First-principles data

InMnI3 (C2/m); DFT-PBEsol (remark: not the ground state); bulk modulus: 11 GPa
SbSeBr (P3m1); MACE-MPA-0+D3(BJ) (machine-learned potential); bulk modulus: 19 GPa